Cr1 Li2 O4 V1 (P2/m, monoclinic) / r2SCAN+U / net moment: 0.12 μB per atom
Cu1 O8 P2 Ti1 (P2₁/m, monoclinic) / DFT (r2SCAN) / net moment: 0.00 μB per atom
Cr2 Fe3 Ni1 O24 P6 (P1, triclinic) / r2SCAN+U / net moment: 0.00 μB per atom
As4 Co6 Zn1 (P6̄m2, hexagonal) / DFT (r2SCAN) / net moment: 0.23 μB per atom
Sc5Co2Ir (I4/mcm) / DFT (r2SCAN) / net moment: 0.00 μB per atom
Ca2 Ir3 Ni1 (R3̄m, rhombohedral) / DFT (r2SCAN) / net moment: 0.10 μB per atom
C1 Gd2 O5 (Ama2, orthorhombic) / DFT (r2SCAN) / net moment: 0.00 μB per atom
BaLa8CoSi6O26 (P1) / r2SCAN+U / net moment: 0.07 μB per atom
Cs2 Mn1 S4 Si1 (Fddd, orthorhombic) / r2SCAN+rVV10 / net moment: 0.00 μB per atom
Sc4Co (I41/amd) / DFT (r2SCAN) / net moment: 0.17 μB per atom
Cu2MnGe (P4/mmm) / DFT (r2SCAN) / net moment: 0.00 μB per atom [observed: Cu2MnGe (tetragonal): saturation moment per atom = 0.71 μB (printed as average moment per Mn atom)]
Ir2 Ni1 Rh1 (Pmm2, orthorhombic) / DFT (r2SCAN) / net moment: 0.00 μB per atom
N4 Pa3 Se1 (P4/mmm, tetragonal) / DFT (r2SCAN) / net moment: 0.12 μB per atom
Ni1 Rh2 Se4 (C2/m, monoclinic) / DFT (r2SCAN) / net moment: 0.00 μB per atom
Al1 Cr4 S8 Zn1 (F4̄3m, cubic) / DFT (r2SCAN) / net moment: 0.90 μB per atom
Hg1 I6 Mn1 Sb1 (P312, trigonal) / r2SCAN+U+rVV10 / net moment: 0.47 μB per atom
Al3 Pt1 Zr2 (P6₃/mmc, hexagonal) / DFT (r2SCAN) / net moment: 0.00 μB per atom
Cd1 Cr2 O14 P4 (P1̄, triclinic) / r2SCAN+U / net moment: 0.29 μB per atom
Ba1 Ce2 Mn1 S5 (I4/mcm, tetragonal) / DFT (r2SCAN) / net moment: 0.22 μB per atom
Nb2 Se4 Ta1 (C2/m, monoclinic) / DFT (r2SCAN) / net moment: 0.00 μB per atom
Fe1 Rb4 S4 (P4₂/nmc, tetragonal) / r2SCAN+rVV10 / net moment: 0.44 μB per atom
Cu4 F8 K1 (C2/m, monoclinic) / DFT (r2SCAN) / net moment: 0.23 μB per atom
SrCoAuP (P4/nmm) / DFT (r2SCAN) / net moment: 0.00 μB per atom
In1 O6 Ru2 (P3̄m1, trigonal) / DFT (r2SCAN) / net moment: 0.00 μB per atom